{"compound": "amorphous Ga2O3", "system": "O atom (neighbours Ga at 1.86 Å (which has 4 O), Ga at 1.90 Å (5 O), Ga at 2.02 Å (6 O)), defect-free, quenched sample 8, 1 eV broadening, energy scale calibrated to ZnO's measured peak", "method": "r²SCAN with a full core hole", "remark": "not checked against measurements; a learned potential made the glass", "peak cross-section of the O K-edge absorption (1st of 3 peaks) [Mb]": 1.21, "peak cross-section of the O K-edge absorption (2nd of 3 peaks) [Mb]": 1.19, "peak cross-section of the O K-edge absorption (3rd of 3 peaks) [Mb]": 0.34}
{"compound": "amorphous In-Ga oxide (In:Ga = 1:5)", "system": "O atom (bonded to 3 Ga; 2.79 Å from the defect) at interstitial H (charge -1; as a hydroxyl; nearest metals Ga at 2.4 Å, Ga at 2.5 Å, In at 2.6 Å, Ga at 3.0 Å and Ga at 3.1 Å)", "method": "LAK on r²SCAN geometries", "remark": "such values missed their lab check; a learned potential made the glass; metals trap two of the electrons, and in HSE06 such forms are almost never as stable as charge +1", "quadrupole coupling C_Q of ¹⁷O [MHz]": 5.74}
{"compound": "wurtzite aluminum nitride", "space_group": "No. 186", "system": "Ti–Si defect pair (Ti_Al–Si_Al), charge -1, spin 3/2, about C1 symmetry, nucleus: Si with 4 N at 1.68 to 1.79 Å, part of the defect, 3.21 Å from the atom with the most spin", "method": "DD-PBE0 on HSE06 geometries", "remark": "the isotropic part lacks core polarization", "isotropic ²⁹Si hyperfine coupling a [MHz]": -31.0, "axial ²⁹Si hyperfine coupling b (A∥ = a + 2b) [MHz]": -0.79}
{"compound": "chlorinated α-Al2O3(0001) slab with a terminal Cl density of 5.1 nm⁻² and a bridging OH density of 5.1 nm⁻²", "system": "N atom (in C4H13N2Si; bonded to 2 C and Si) of the adsorbed product of the step O-H* + SiH(NMe2)3 → O-SiH(NMe2)2* + HNMe2, coverage 0.73 per nm²", "method": "r²SCAN ΔSCF on r²SCAN+rVV10 geometries", "remark": "not checked against measurements; the product may have lower forms", "core-level N 1s binding-energy shift (relative to N bonded to 2 C and Si in gaseous SiH(NMe2)3) [eV]": 1.59, "initial-state part of the N 1s shift (relative to N bonded to 2 C and Si in gaseous SiH(NMe2)3) [eV]": 2.53, "final-state (screening) part of the N 1s shift (relative to N bonded to 2 C and Si in gaseous SiH(NMe2)3) [eV]": -0.94}
{"compound": "near-interface V_Ga for Si3N4 on polar-face Al0.25Ga0.75N", "system": "3.2 Å into the Al0.25Ga0.75N from interface 1, the metal face, (0001), of Al0.25Ga0.75N against Si3N4, at a site bonded to 4 N", "method": "TASK", "remark": "one site in one model; a metastable level in HSE06; a broken-symmetry spin state; the same calculation in HSE06 missed its lab check", "transition level above valence band of Al0.25Ga0.75N (+1/0) [eV]": 0.29}
{"compound": "cassiterite (tin dioxide)", "system": "vacancy-mediated S diffusion on the O sublattice, path: the lowest for long-range travel along one line, charge +2", "method": "r2SCAN", "remark": "a rival form or path lies close; not checked against measurements", "lowest principal value of the saddle's elastic dipole less the ground state's orientation average (positive if it expands the crystal) [eV]": -16.1, "middle principal value of the saddle's elastic dipole less the ground state's orientation average (positive if it expands the crystal) [eV]": 5.1, "highest principal value of the saddle's elastic dipole less the ground state's orientation average (positive if it expands the crystal) [eV]": 13.0}
{"compound": "extra Be atom in porous organosilicate glass (SiCOH) with two methyl groups to three Si", "system": "charge 0, mean over cells", "method": "r2SCAN", "remark": "the glass is a bond-switching model; a saddle is unconfirmed", "Bader charge of Be (at the transition state of migration) [e]": 1.72, "net spin moment (at the transition state of migration) [μB]": 0.0, "distance from Be to its nearest atom (at the transition state of migration) [Å]": 1.38, "strain energy of the glass (at the transition state of migration) [eV]": 7.92}
{"compound": "the aqueous cleavage of the Hf-O bond of Hf(OH)3-OHf(OH)3 (a cluster model of HfO2) by water", "system": "4 further explicit waters, in pure water, hydrolysis", "method": "PBE0-D3(BJ)/SMD//B3LYP-D4", "remark": "this method missed its lab check; the metal has fewer neighbors than in many solids, so may react far more easily than its film; the metal may hold too few waters; ωB97M-V's barriers on metals are below measured ones; forms with a further bridge, which can be much lower, were left out", "Gibbs energy barrier at 25 °C (largest rise from the reactants or any minimum reached first) [kJ/mol]": 59.9, "log10 of the Eyring rate per bond in s⁻¹ (25 °C, in pure water)": 2.3}
{"compound": "amorphous GaZnO_x (Ga/Zn = 1/2)", "system": "O atom (neighbours Ga at 1.89 Å (which has 4 O), Ga at 1.92 Å (4 O), Zn at 2.07 Å (4 O), Zn at 2.25 Å (4 O)), defect-free, quenched sample 2, 1 eV broadening, energy scale calibrated to ZnO's measured peak", "method": "LAK with a full core hole on r²SCAN geometries", "remark": "not checked against measurements; a learned potential made the glass", "peak cross-section of the O K-edge absorption (1st of 3 peaks) [Mb]": 1.44, "peak cross-section of the O K-edge absorption (2nd of 3 peaks) [Mb]": 0.83, "peak cross-section of the O K-edge absorption (3rd of 3 peaks) [Mb]": 0.41}
{"compound": "the aqueous cleavage of the Si-H bond of Si(SiH3)3-H (a cluster model of silicon) by F⁻", "system": "2 further explicit waters, etchant at 1 mol/L, associative path", "method": "ωB97M-V/SMD//B3LYP-D4", "remark": "this method missed its lab check; the change with temperature is unreliable", "Gibbs energy barrier at 80 °C (largest rise from the reactants or any minimum reached first) [kJ/mol]": 108.5, "log10 of the Eyring rate per bond in s⁻¹ (80 °C, 1 mol/L of etchant)": -3.2}
{"compound": "amorphous In-Ga-Zn oxide (In:Ga:Zn = 5:1:3)", "system": "O atom (bonded to 3 In and 1 Zn at 1.94 to 2.28 Å), defect-free, quenched sample 6", "method": "r²SCAN with semicore states", "remark": "such values missed their lab check; a learned potential made the glass", "quadrupole coupling C_Q of ¹⁷O [MHz]": -1.64}
{"compound": "NbP (niobium phosphide)", "space_group": "No. 109", "system": "freestanding 0.66-nm-thick (112)-oriented thin film, 6 atomic layers, unlike faces with the top one Nb-terminated, with 3.4 F atoms/nm² adsorbed in an ordered layer on the top face", "method": "r2SCAN", "remark": "magnetic here, unlike the bulk, perhaps spuriously", "relaxed interlayer spacing (layers 1 and 2 from the top) [Å]": 0.197, "relaxed interlayer spacing (layers 2 and 3 from the top) [Å]": 1.910, "relaxed interlayer spacing (layers 3 and 4 from the top) [Å]": 0.355}